Sc5RuAl4 (P4/mmm) | DFT (r2SCAN) | states at the Fermi level per eV per atom of its element (Sc 3d) 0.51 | states at the Fermi level per eV per atom of its element (Ru 4d) 0.15 | states at the Fermi level per eV per atom of its element (Al 3p) 0.17
Y7Pd2Zn (P4/mbm) | DFT (r2SCAN) | states at the Fermi level per eV per atom of its element (Y 4d) 1.32 | states at the Fermi level per eV per atom of its element (Pd 4d) 0.13 | states at the Fermi level per eV per atom of its element (Zn 3d) 0.023
Zr2PtAu3 (P4mm) | DFT (r2SCAN) | states at the Fermi level per eV per atom of its element (Zr 4d) 0.63 | states at the Fermi level per eV per atom of its element (Pt 5d) 0.094 | states at the Fermi level per eV per atom of its element (Au 5d) 0.046
Co5Zn4 (I4/mmm) | DFT (r2SCAN) | states at the Fermi level per eV per atom of its element (Co 3d) 0.76 | states at the Fermi level per eV per atom of its element (Zn 3d) 0.014
La3AuC (P21/m) | DFT (r2SCAN) | states at the Fermi level per eV per atom of its element (La 5d) 1.03 | states at the Fermi level per eV per atom of its element (La 4f) 0.091 | states at the Fermi level per eV per atom of its element (Au 5d) 0.072 | states at the Fermi level per eV per atom of its element (C 2p) 0.20
Y2Ru2In (Immm) | DFT (r2SCAN) | states at the Fermi level per eV per atom of its element (Y 4d) 0.48 | states at the Fermi level per eV per atom of its element (Ru 4d) 0.81 | states at the Fermi level per eV per atom of its element (In 5s) 0.042 | states at the Fermi level per eV per atom of its element (In 5p) 0.38
KMnTe2 (I-4m2) | r2SCAN+rVV10 | states at the Fermi level per eV per atom of its element (Mn 3d) 0.20 | states at the Fermi level per eV per atom of its element (Te 5s) 0.006 | states at the Fermi level per eV per atom of its element (Te 5p) 0.61
Ca2Pt2Si (Fdd2) | DFT (r2SCAN) | states at the Fermi level per eV per atom of its element (Ca 3d) 0.25 | states at the Fermi level per eV per atom of its element (Pt 5d) 0.13 | states at the Fermi level per eV per atom of its element (Si 3p) 0.35
ScPt2Au (P4/mmm) | DFT (r2SCAN) | states at the Fermi level per eV per atom of its element (Sc 3d) 0.040 | states at the Fermi level per eV per atom of its element (Pt 5d) 0.027 | states at the Fermi level per eV per atom of its element (Au 5d) 0.018
Ti6Co2Rh (Immm) | DFT (r2SCAN) | states at the Fermi level per eV per atom of its element (Ti 3d) 0.95 | states at the Fermi level per eV per atom of its element (Co 3d) 0.47 | states at the Fermi level per eV per atom of its element (Rh 4d) 0.17
La12Co6Si (Im-3) | DFT (r2SCAN) | states at the Fermi level per eV per atom of its element (La 5d) 0.56 | states at the Fermi level per eV per atom of its element (La 4f) 0.059 | states at the Fermi level per eV per atom of its element (Co 3d) 0.50 | states at the Fermi level per eV per atom of its element (Si 3p) 0.21
FePd6Zn5 (C2/m) | DFT (r2SCAN) | states at the Fermi level per eV per atom of its element (Fe 3d) 0.93 | states at the Fermi level per eV per atom of its element (Pd 4d) 0.12 | states at the Fermi level per eV per atom of its element (Zn 3d) 0.005